DFT results

formula; space group; case; functional; remark; result
Zr2TaSe6; -; 2D form; mTASK; -; work function 4.7 eV
BiSbTe3; R3m; -; HSE03; -; calculated Eg (direct) 0.462 eV
In5GaP3As3; Pm; neutral V_In (site 4 of 5), cell size N_atoms = 24; vdW-DF-cx; -; calculated energy of the lowest unoccupied state relative to the highest occupied state 0.000 eV
B4N3P; Amm2; neutral V_B (next to 2 N), 64-atom simulation cell, with respect to the elemental phases; rMS-RPBEl; doubtful: it includes the strain energy of another functional's geometry; formation enthalpy -0.7 eV
Cu2Sb2S5; -; Ti_Sb in a sheet, substitution level 1/8; PBEsol; -; density of states within about 0.4 eV of the Fermi energy 0.498 states/eV per atom
In2SeS; P63mc; -; rVV10; -; "elastic stiffness coefficient c33 39.45 GPa; elastic stiffness coefficient c44 9.65 GPa; Poisson's ratio νH in the Hill approximation 0.289"
W2Si; Fddd; Al_Si, substitution level 1/12; r2SCAN; -; density of states within about 0.4 eV of the Fermi energy 0.462 states/eV per atom
SiBiTe3; R-3; -; PET-OMAD-S+D3(BJ) (machine-learned potential); -; bulk modulus B0 35 GPa
LaRh2B2N; I4/mmm; (100)-oriented surface, film thickness 3.9 Å; HSE06; -; calculated VBM–CBM gap 0.4 eV
CuNbO3; P-1; (010)-oriented surface, film thickness 4.5 Å; r2SCAN+D3(BJ)-ATM; -; CBM depth below vacuum 4.3 eV
Pb2CdSe2Te; P-3m1; -; TASK; -; directionally averaged hole effective mass (harmonic mean) 0.457 m_0
WMoIrAg; -; (001)-oriented film, around 10 Å in thickness, indices relative to the ordered structure's axes; HSE06; -; work function 4.2 eV
MgTi3Co4; R-3m; neutral V_Ti (8-fold site), cell size N_atoms = 32; PBEsol; -; "density of states within about 0.4 eV of the Fermi energy 0.767 states/eV per atom; spin polarisation near the Fermi level 7.12 %; maximum site-projected spin moment 0.242 μB"
Hf2ZrS4Se2; C2; sheet, 2 layers; rVV10; -; VBM depth below vacuum 6.2 eV
InAsF6; R-3; (11-20) surface, 11.4 Å film; PBEsol; -; surface energy 0.1 J m⁻²
LaIrGe; P63/mmc; (11-20)-oriented surface, film thickness 4.3 Å; HSE06; doubtful; density of states within about 0.2 eV of the Fermi energy 0.431 states/eV per atom